DFT results

the aqueous equilibrium [SnF3(OH)(H2O)2] ⇌ [SnF3(OH)2(H2O)]⁻ + H⁺ / PBE0-D3(BJ)/SMD//B3LYP-D4 with no outer waters and a literature proton hydration energy (remark: the same calculation in ωB97M-V/SMD missed its lab check; the method's mean absolute error on like measurements is 4.1 log units) / pK_a at 25 °C 1.6
aqueous dissociation ([Zn(C3H4N2)(H2O)5]^2+ = [Zn(C3H4N2)(OH)(H2O)3]^+ + H2O + H^+), ligand, in any protonation state: imidazole / PBE0-D3(BJ)/SMD//B3LYP-D4 with 12 explicit outer waters (remark: the same calculation in ωB97M-V/SMD missed its lab check; the method's mean absolute error on like measurements is 2.2 log units) / pK_a at 25 °C 4.1
dissociation of [Ru(NO3)(H2O)5]⁺ into [Ru(NO3)(OH)(H2O)4] and H⁺ in aqueous solution, ligand, in any protonation state: nitrate / ωB97M-V/C-PCM//B3LYP-D4 with no outer waters and a literature proton hydration energy (remark: the same calculation in ωB97M-V/SMD missed its lab check) / pK_a at 25 °C 10.9
formation of the [Hf(C6H4O2)(OH)3(H2O)]⁻ anion by H⁺ release from aqueous [Hf(C6H4O2)(OH)2(H2O)2], ligand, in any protonation state: catecholate / ωB97M-V/SMD//B3LYP-D4 with 12 explicit outer waters (remark: this method missed its lab check; the method's mean absolute error on like measurements is 1.6 log units) / pK_a at 25 °C 5.5 / ΔG° of reaction at 25 °C 31.5 kJ mol⁻¹
aqueous-phase deprotonation reaction [ScF(H2O)5]²⁺ → [ScF(OH)(H2O)4]⁺ + H⁺ / PBE0-D3(BJ)/SMD//B3LYP-D4 with no outer waters and a literature proton hydration energy (remark: the same calculation in ωB97M-V/SMD missed its lab check; the method's mean absolute error on like measurements is 4.1 log units) / pK_a at 25 °C 3.4
formation of the [RuO(O2)(OH)3]⁻ anion by H⁺ release from aqueous [RuO(O2)(OH)2(H2O)], ligand, in any protonation state: peroxide / LC-ωPBE-D3(BJ)/SMD//B3LYP-D4 with no outer waters and a literature proton hydration energy (remark: the same calculation in ωB97M-V/SMD missed its lab check; the method's mean absolute error on like measurements is 4.1 log units; a ligand is largely a radical, so the oxidation state is only formal) / pK_a at 25 °C 3.3
aqueous dissociation ([Ga(C3H3O4)(H2O)5]^2+ = [Ga(C3H2O4)(H2O)4]^+ + H2O + H^+), ligand, in any protonation state: malonate / ωB97M-V/C-PCM//B3LYP-D4 with no outer waters and a literature proton hydration energy (remark: the same calculation in ωB97M-V/SMD missed its lab check) / pK_a at 25 °C -6.2
aqueous-phase deprotonation reaction [WO(OH)2(H2O)3]²⁺ → [WO2(OH)(H2O)3]⁺ + H⁺ / LC-ωPBE-D3(BJ)/SMD//B3LYP-D4 with no outer waters and a literature proton hydration energy (remark: the same calculation in ωB97M-V/SMD missed its lab check; the method's mean absolute error on like measurements is 4.1 log units) / pK_a at 25 °C -11.5
H⁺ dissociation from aqueous [MoO2(C6H6O7)(OH)]⁻ to form [MoO2(C6H5O7)(OH)]²⁻, ligand, in any protonation state: citrate / r2SCAN-D4/SMD//B3LYP-D4 with 12 explicit outer waters (remark: the same calculation in ωB97M-V/SMD missed its lab check; the method's mean absolute error on like measurements is 2.6 log units) / pK_a at 25 °C 3.7
the aqueous equilibrium [Cu(CH2N5)(H2O)] ⇌ [Cu(CH2N5)(OH)]⁻ + H⁺, ligand, in any protonation state: 5-aminotetrazolate / ωB97M-V/SMD//B3LYP-D4 with no outer waters and a literature proton hydration energy (remark: this method missed its lab check; the method's mean absolute error on like measurements is 4.1 log units) / pK_a at 25 °C 7.0 / ΔG° of reaction at 25 °C 40.2 kJ mol⁻¹
aqueous deprotonation reaction [Cu(H2O)4]⁺ → [Cu(OH)(H2O)] + H⁺ + 2 H2O / PBE0-D3(BJ)/SMD//B3LYP-D4 with 12 explicit outer waters (remark: the same calculation in ωB97M-V/SMD missed its lab check; the method's mean absolute error on like measurements is 2.2 log units) / pK_a at 25 °C 5.1
acid dissociation [WO2(OH)2(H2O)2] ⇌ [WO3(OH)]⁻ + H⁺ + 2 H2O in water / ωB97M-V/C-PCM//B3LYP-D4 with no outer waters and a literature proton hydration energy (remark: the same calculation in ωB97M-V/SMD missed its lab check) / pK_a at 25 °C 1.0
the aqueous equilibrium [WO2(C2H4O2)(OH)2(H2O)] ⇌ [WO2(C2H3O2)(OH)2(H2O)]⁻ + H⁺, ligand, in any protonation state: acetate / ωB97M-V/SMD//B3LYP-D4 with no outer waters and a literature proton hydration energy (remark: this method missed its lab check; the method's mean absolute error on like measurements is 4.1 log units) / pK_a at 25 °C 0.1 / ΔG° of reaction at 25 °C 0.5 kJ mol⁻¹
the aqueous equilibrium C3H6NO2S⁻ ⇌ C3H5NO2S²⁻ + H⁺, ligand, in any protonation state: L-cysteinate / r2SCAN-D4/SMD//B3LYP-D4 with 12 explicit outer waters (remark: the method's mean absolute error on like measurements is 2.0 log units) / pK_a at 25 °C 8.4
aqueous-phase deprotonation reaction [Ru(NH2OH)(H2O)5]²⁺ → [Ru(NH2OH)(OH)(H2O)4]⁺ + H⁺, ligand, in any protonation state: hydroxylamine / ωB97M-V/SMD//B3LYP-D4 with 12 explicit outer waters (remark: this method missed its lab check; the method's mean absolute error on like measurements is 1.6 log units) / pK_a at 25 °C 7.5 / ΔG° of reaction at 25 °C 42.9 kJ mol⁻¹
formation of the [ZrCl(OH)4(H2O)]⁻ anion by H⁺ release from aqueous [ZrCl(OH)3(H2O)2] / PBE0-D3(BJ)/SMD//B3LYP-D4 with 12 explicit outer waters (remark: the same calculation in ωB97M-V/SMD missed its lab check; the method's mean absolute error on like measurements is 2.2 log units; a species may have a lower form) / pK_a at 25 °C 5.3
aqueous-phase deprotonation reaction [MnCl(H2O)5]²⁺ → [MnCl(OH)(H2O)4]⁺ + H⁺ / PBE0-D3(BJ)/SMD//B3LYP-D4 with no outer waters and a literature proton hydration energy (remark: the same calculation in ωB97M-V/SMD missed its lab check; the method's mean absolute error on like measurements is 4.1 log units) / pK_a at 25 °C -5.1
acid dissociation [FeCl3(H2O)3] ⇌ [FeCl3(OH)]⁻ + H⁺ + 2 H2O in water / r2SCAN-D4/SMD//B3LYP-D4 with no outer waters and a literature proton hydration energy (remark: the same calculation in ωB97M-V/SMD missed its lab check; the method's mean absolute error on like measurements is 4.0 log units) / pK_a at 25 °C -1.7
aqueous equilibrium [Ce(H2PO4)(H2O)7]²⁺ + H2O ⇌ [Ce(HPO4)(H2O)8]⁺ + H⁺, ligand, in any protonation state: phosphate / PBE0-D3(BJ)/SMD//B3LYP-D4 with no outer waters and a literature proton hydration energy (remark: the same calculation in ωB97M-V/SMD missed its lab check; the method's mean absolute error on like measurements is 4.1 log units) / pK_a at 25 °C 5.3
acid dissociation equilibrium [Ga(H2O)6]³⁺ ⇌ [Ga(OH)(H2O)5]²⁺ + H⁺ in water / ωB97M-V/SMD//B3LYP-D4 with 12 explicit outer waters plus a DLPNO-CCSD(T) correction found without them (remark: the same calculation in ωB97M-V/SMD missed its lab check; the method's mean absolute error on like measurements is 1.9 log units; a structure keeps a stray imaginary mode) / pK_a at 25 °C 1.4
the aqueous equilibrium [NbOCl2(OH)(H2O)2] ⇌ [NbOCl2(OH)2(H2O)]⁻ + H⁺ / r2SCAN-D4/SMD//B3LYP-D4 with 12 explicit outer waters (remark: the same calculation in ωB97M-V/SMD missed its lab check; the method's mean absolute error on like measurements is 2.6 log units) / pK_a at 25 °C 1.9
aqueous-phase deprotonation reaction [Ni(NH3)(H2O)5]²⁺ → [Ni(NH3)(OH)(H2O)4]⁺ + H⁺ / ωB97M-V/SMD//B3LYP-D4 with 12 explicit outer waters (remark: this method missed its lab check; the method's mean absolute error on like measurements is 1.6 log units) / pK_a at 25 °C 8.1 / ΔG° of reaction at 25 °C 46.4 kJ mol⁻¹
aqueous ionization of [CuF(H2O)5]⁺ to [CuF(OH)(H2O)3] and H⁺ accompanied by H2O loss / ωB97M-V/SMD//B3LYP-D4 with no outer waters and a literature proton hydration energy (remark: this method missed its lab check; the method's mean absolute error on like measurements is 4.1 log units) / pK_a at 25 °C 5.5 / ΔG° of reaction at 25 °C 31.6 kJ mol⁻¹
H⁺ dissociation from aqueous [PdCl3(H2O)]⁻ to form [PdCl3(OH)]²⁻ / ωB97M-V/C-PCM//B3LYP-D4 with no outer waters and a literature proton hydration energy (remark: the same calculation in ωB97M-V/SMD missed its lab check) / pK_a at 25 °C 9.6
formation of the [MoO3(C2H4NO2)(H2O)]⁻ anion by H⁺ release from aqueous [MoO2(C2H4NO2)(OH)(H2O)], ligand, in any protonation state: glycinate / r2SCAN-D4/SMD//B3LYP-D4 with no outer waters and a literature proton hydration energy (remark: the same calculation in ωB97M-V/SMD missed its lab check; the method's mean absolute error on like measurements is 4.0 log units) / pK_a at 25 °C 3.2
dissociation of [In(C6H4O2)(H2O)4]⁺ into [In(C6H4O2)(OH)(H2O)3] and H⁺ in aqueous solution, ligand, in any protonation state: catecholate / ωB97M-V/SMD//B3LYP-D4 with 12 explicit outer waters (remark: this method missed its lab check; the method's mean absolute error on like measurements is 1.6 log units) / pK_a at 25 °C 5.4 / ΔG° of reaction at 25 °C 31.1 kJ mol⁻¹
H⁺ dissociation from aqueous [MoO3(C2H4NO2)(H2O)]⁻ to form [MoO3(C2H4NO2)(OH)]²⁻, ligand, in any protonation state: glycinate / ωB97M-V/SMD//B3LYP-D4 with 12 explicit outer waters (remark: this method missed its lab check; the method's mean absolute error on like measurements is 1.6 log units) / pK_a at 25 °C 12.9 / ΔG° of reaction at 25 °C 73.6 kJ mol⁻¹
H⁺ dissociation from aqueous [VO(O2)2(H2O)]⁻ to form [VO(O2)2(OH)]²⁻, ligand, in any protonation state: peroxide / PBE0-D3(BJ)/SMD//B3LYP-D4 with 12 explicit outer waters (remark: the same calculation in ωB97M-V/SMD missed its lab check; the method's mean absolute error on like measurements is 2.2 log units) / pK_a at 25 °C 8.4
the aqueous equilibrium N2H6²⁺ ⇌ N2H5⁺ + H⁺, ligand, in any protonation state: hydrazine / ωB97M-V/SMD//B3LYP-D4 with no outer waters and a literature proton hydration energy (remark: this method missed its lab check; the method's mean absolute error on like measurements is 3.0 log units) / pK_a at 25 °C -13.8 / ΔG° of reaction at 25 °C -78.7 kJ mol⁻¹
the aqueous equilibrium [InCl(H2O)5]²⁺ ⇌ [InCl(OH)(H2O)4]⁺ + H⁺ / DLPNO-CCSD(T)/CBS//B3LYP-D4 plus ωB97M-V/SMD solvation with no outer waters and a literature proton hydration energy (remark: the same calculation in ωB97M-V/SMD missed its lab check; the method's mean absolute error on like measurements is 4.4 log units) / pK_a at 25 °C 1.9
the aqueous equilibrium C2H6NO2⁺ ⇌ C2H5NO2 + H⁺, ligand, in any protonation state: acetohydroxamate / ωB97M-V/SMD//B3LYP-D4 with 12 explicit outer waters (remark: the method's mean absolute error on like measurements is 1.1 log units) / pK_a at 25 °C 0.3 / ΔG° of reaction at 25 °C 1.7 kJ mol⁻¹
aqueous-phase deprotonation reaction [AlCl(H2O)5]²⁺ → [AlCl(OH)(H2O)4]⁺ + H⁺ / r2SCAN-D4/SMD//B3LYP-D4 with 12 explicit outer waters (remark: the same calculation in ωB97M-V/SMD missed its lab check; the method's mean absolute error on like measurements is 2.6 log units) / pK_a at 25 °C 2.5